Computed values

Formula	Symmetry	Case	Method	Theoretical energy gap [eV]	measured
laitakarite (Bi$_{4}$Se$_{3}$)	-	under biaxial strain of +2% in the (10$\bar{1}$0) plane	vdW-DF3-opt1	0.00	-
C6H14P4O4Te2	P-1	-	DD-r²SCANH	1.58	-
Ni2CoAl4	R-3m	-	PBEsol	0.00	-
RuGa$_{2}$	Fddd, no. 70	-	QSGW	0.58	band gap 0.42 eV (thermal gap)
TiZr$_{6}$Bi	P$\bar{3}$, no. 147	-	HSE06	0.00	-
Al$_{5}$As$_{3}$Se$_{3}$	Pmm2, no. 25	-	PBEsol	1.13	-
Mn2Fe5Al	I4/mmm	-	PBEsol+DMFT	0.00	-
GeC$_{2}$N$_{4}$	Pn$\bar{3}$m, no. 224	-	HSE06	5.69	-
Hf$_{6}$SiGe$_{5}$	C2, no. 5	-	GAM	0.00	-
Li7Ni2	P-31m	-	PBEsol	0.00	-
La$_{2}$Al$_{2}$Pb$_{3}$Ge	P3m1, no. 156	-	WC	0.00	-
MgGa$_{2}$O$_{4}$	Pnma, no. 62	sheared by +3.38% between the [100] and [010] axes	M05	5.73	-